Computed values

* zinc-blende GaP, V(P), charge 0, spin 1/2, about Cs symmetry, nucleus: P with 4 Ga at 2.35 to 2.37 Å, 2.36 Å from the atom with the most spin, mean of 2 alike: DD-PBE0 on HSE06 geometries (remark: this charge is never the stable one; the isotropic part lacks core polarization) isotropic hfcc a(³¹P) 54.6 MHz, ³¹P anisotropic hyperfine coupling constant b (A∥ = a + 2b) 11.7 MHz